Computed values

HSE06 hybrid DFT gives F on C's site next to Sc on Si's site in 4H-SiC in P63mc (in its lowest form at each charge) (remark: not checked against measurements) a lowest eigenvalue of the elastic dipole tensor in charge state +2, with the Fermi level at the VBM (positive for lattice expansion) of 7.2 eV, a P2 (principal elastic dipole components ordered P1 ≤ P2 ≤ P3, positive = expansive), q = +2, EF = E_VBM of 19.6 eV and a largest principal value of the elastic dipole tensor in charge state +2 with the Fermi level at the VBM (positive for lattice expansion) of 20.9 eV.